{"formula": "antimony(III) telluride", "sg": "No. 166", "xc": "PBE+D3(BJ)", "ΔE relative to C2/m [meV atom⁻¹]": -48.73}
{"formula": "rhombohedral bismuth ferrite", "sg": "No. 161", "case": "+3% [0001] uniaxial strain, lateral dimensions fixed", "xc": "LDA", "remark": "not the ground state", "density of states N(E) averaged over approximately E_F ± 0.2 eV [states/eV per atom]": 0.735, "degree of spin polarisation around E_F [%]": -49.82, "maximum site-projected spin moment [μ_B]": 3.559, "lab value": "unstrained BiFeO3 (R3c): ordered moment = 3.8 μB (for Fe, approximate)"}
{"formula": "MoFeCo2P2", "sg": "No. 189", "xc": "SevenNet-0 (machine-learned potential)", "formation energy [eV atom⁻¹]": -0.63}
{"formula": "KScHf2O6", "sg": "No. 123", "xc": "PBE", "remark": "doubtful", "m_e* [mₑ]": 0.90}
{"formula": "Zn2InAlO5", "sg": "No. 194", "case": "(0001) biaxial strain, ε = +1%", "xc": "PBEsol", "ε_s": 10.4}
{"formula": "InSbSeTe2", "case": "nanosheet, same cell size and shape as BiSbSeTe2", "xc": "PBEsol", "remark": "without LO-TO splitting", "ω_max(Γ) [1/cm]": 176}
{"formula": "Cs2AuYI6", "sg": "No. 123", "xc": "PBE", "calculated band gap [eV]": 0.00}
{"formula": "CaGa2H2", "sg": "P-3m1", "xc": "PBEsol", "calculated band gap [eV]": 0.00}
{"formula": "ordered CdSe0.75S0.25", "sg": "No. 215", "case": "(001) biaxial strain, ε = +0.5%", "xc": "Stillinger-Weber (force field)", "mean atomic volume [A^3/atom]": 27.1}
{"formula": "alpha-silicon nitride", "case": "(0001) biaxial strain, ε = +1.5%", "xc": "PBE", "average of the two in-plane principal stresses (tension taken as positive) [GPa]": 6.887}
{"formula": "Sr2RuNbO6", "sg": "No. 123", "case": "at 1.5 gigapascals", "xc": "PBEsol", "ΔV/V [%]": -0.768}
{"formula": "TiW2MoS8", "sg": "No. 156", "xc": "optB88-vdW", "mean atomic volume [A^3/atom]": 18.7}
{"formula": "AlCNi3", "sg": "No. 221", "case": "(001) biaxial strain, ε = -1.5%", "xc": "LDA", "density of states N(E) averaged over approximately E_F ± 0.2 eV [states/eV per atom]": 0.382, "strain energy [meV atom⁻¹]": 7.599, "average of the two in-plane principal stresses (tension taken as positive) [GPa]": -8.362}
{"formula": "silicon diselenide", "sg": "No. 205", "xc": "rev-vdW-DF2", "D_calc [g/cm3]": 5.201, "avg. NN distance r_NN [Å]": 2.536, "unit cell dimension a [Å]": 6.194, "minimum Si–neighbor distance d_min [Å]": 2.536, "lab value": "SiSe2 (Ibam): density = 3.65 g/cm³"}
{"formula": "VTaO4", "sg": "I-4m2", "case": "spins alternating (110) planes", "xc": "r2SCAN", "maximum site-projected spin moment [μ_B]": 1.719}
{"formula": "MgZn2O3", "sg": "I-4m2", "case": "-2.4% biaxial strain in the (001) plane", "xc": "SevenNet-l3i5 (machine-learned potential)", "remark": "without LO-TO splitting", "ω_max(Γ) [1/cm]": 590}
{"formula": "lithium scandate", "sg": "No. 15", "case": "same cell size and shape as LiAuO2", "xc": "PBEsol", "m_e* [mₑ]": 0.65}
{"formula": "CoRu2", "sg": "No. 164", "case": "same cell size and shape as CoAl2", "xc": "r2SCAN", "calculated band gap [eV]": 0.00}
{"formula": "Zn3SSe2", "sg": "No. 119", "xc": "SevenNet-0 (machine-learned potential)", "mean atomic volume [A^3/atom]": 22.5}
{"formula": "Pb2HfSnO6", "sg": "No. 99", "case": "(001) biaxial strain, ε = +0.5%", "xc": "PBEsol", "strain energy [meV atom⁻¹]": 0.478, "average of the two in-plane principal stresses (tension taken as positive) [GPa]": 1.357}
{"formula": "NiCuAl2", "sg": "No. 123", "case": "+3.6% biaxial strain in (001), no Poisson relaxation", "xc": "PBEsol", "lowest optical phonon frequency at Γ (imaginary shown as negative) [1/cm]": 130.1}
{"formula": "TiNbN2", "sg": "No. 123", "xc": "r2SCAN", "remark": "doubtful: it includes the strain energy of another functional's geometry", "formation energy [eV atom⁻¹]": -1.56}
{"formula": "ordered In0.5Ga0.5Se", "sg": "No. 160", "xc": "vdW-DF-cx", "formation energy [eV atom⁻¹]": -0.53}
{"formula": "Ni2Cu5", "sg": "C2/m", "case": "+2.4% biaxial strain in the (001) plane", "xc": "PBEsol", "mean atomic volume [A^3/atom]": 11.2}